| Compound | Space group | Method | Remark | Result |
|---|---|---|---|---|
| K₂Te₅ | C2/m, no. 12 | PET-OMAD-S (machine-learned potential) | - | lowest optical phonon at the zone centre (negative if imaginary) 51.96 cm⁻¹ |
| In₃Ta | I4/mmm, no. 139 | SCAN | doubtful: it includes the strain energy of another functional's geometry | energy of formation 0.17 eV/atom |
| Al₃As₂Sb | P3m1, no. 156 | PBEsol | - | energy of formation -0.30 eV/atom |
| InHf₄ZnC₂ | P-6m2, no. 187 | r2SCAN | - | energy of formation -0.74 eV/atom |